First-principles data

* 3C-SiC (space group F-43m), Zn on C's site, charge +1, 3 unpaired electrons: r2SCAN distance from Zn to Si (the 4 nearest Si) 2.20 Å, stretching force constant between Zn and Si (the 4 nearest Si) 11.0 eV/Å²